Computed values

Crystal & Symmetry & System & Method & Calculated band gap [eV] \\
\hline
MgCd$_{3}$SSe$_{3}$(0 1 0) slab & Cm & d$_{slab}$ = 4.2 Å & HSEsol & 3.29 \\
Sr$_{2}$Cu$_{3}$O$_{5}$(1 0 0) slab & Cmmm & d$_{slab}$ = 3.9 Å & HISS & 0.00 \\
Hf$_{2}$Ni$_{4}$ZnIn & - & (10$\bar{1}$0) slab, ca. 7 Å thick, outermost nickel exchanged for palladium & r²SCAN & 0.00 \\
CrSb$_{3}$S$_{8}$ & R$\bar{3}$m & freestanding sheet, layer count 1 & PBEsol+DMFT & 0.00 \\